DFT results

BaHIO (space group P63mc) / DD-PBE0 / calculated smallest direct gap 5.942 eV
Mg4Zn3CdSe8 (space group C2), +3% uniaxial strain along [001] / PBEsol / calculated smallest direct gap 1.644 eV
tricarbon disulfide (C3S2) (space group Cmce), under +4.5% shear between [100] and [010] / PBE0 / calculated smallest direct gap 3.628 eV
SnGeSSe3 (space group P3m1), +2.4% biaxial strain in the (0001) plane / r2SCAN+D3(BJ) / calculated smallest direct gap 0.571 eV
BrH3KN (space group P21) / DD-PBE0 / calculated smallest direct gap 7.750 eV
Ag3F7Hf (space group Cm) / LDA / calculated smallest direct gap 1.331 eV
InGaP2 (space group P3m1), +1.5% biaxial strain in the (0001) plane / HSE06 / calculated smallest direct gap 1.135 eV / hole effective mass (harmonic mean over directions) 0.269 m_e; vs experiment: unstrained Ga0.5In0.5P (alloy, F-43m): band gap 1.9 eV (298 K, direct, random alloy (disordered Ga/In))
C14H12Cl6Si2 (space group P-1), (001)-plane biaxial strain: +1.5% / LDA / calculated smallest direct gap 4.126 eV